Computed values

optB86b-vdW gives Ti₂Y in #166 a near-Fermi-level density of states (DOS, window half-width ≈ 0.2 eV) of 1.425 states/eV per atom and a mean Fermi velocity ⟨v_F⟩ of 2.372 10⁵ m/s.
r2SCAN+SOC gives Al₂B₄Hf₃ in #155 (+1.6% [11̄00] uniaxial strain) a near-Fermi-level density of states (DOS, window half-width ≈ 0.2 eV) of 0.111 states/eV per atom, a strain energy E_s of 2.902 meV/atom and a uniaxial stress (tension positive) of 4.632 GPa.
DFT-HSE06 predicts that CoRu₂ in #15 (remark: doubtful: the cell isn't fully relaxed) has a near-Fermi-level density of states (DOS, window half-width ≈ 0.2 eV) of 0.582 states/eV per atom, a spin polarisation of the electronic states near the Fermi level of -10.68 % and a largest local spin magnetic moment μ_spin of 2.215 Bohr magnetons.
MVS predicts that β1-Cu3Al in Fm-3m has a near-Fermi-level density of states (DOS, window half-width ≈ 0.2 eV) of 0.253 states/eV per atom and a mean Fermi velocity ⟨v_F⟩ of 12.36 10⁵ m/s.
DFT-HSE06 gives Ag₄Sb₂Sr in #166 a near-Fermi-level density of states (DOS, window half-width ≈ 0.2 eV) of 0.096 states/eV per atom.
HSE12s predicts that MgMoZn₂ in #123 has a near-Fermi-level density of states (DOS, window half-width ≈ 0.2 eV) of 0.430 states/eV per atom and a mean Fermi velocity ⟨v_F⟩ of 5.533 10⁵ m/s.
DFT-HSE06 predicts that Li2IrGa in F-43m has a near-Fermi-level density of states (DOS, window half-width ≈ 0.2 eV) of 0.247 states/eV per atom and a mean Fermi velocity ⟨v_F⟩ of 9.752 10⁵ m/s.
DFT-PBEsol gives GaGdIr₃Y in #160 a near-Fermi-level density of states (DOS, window half-width ≈ 0.2 eV) of 0.567 states/eV per atom, a spin polarisation of the electronic states near the Fermi level of 0.40 %, an arithmetic mean of the Voigt and Reuss shear moduli of 67.18 GPa, a VRH Young's modulus of 179.0 GPa, a stiffness matrix element C11 of 304.6 GPa and a stiffness matrix element C12 of 108.2 GPa.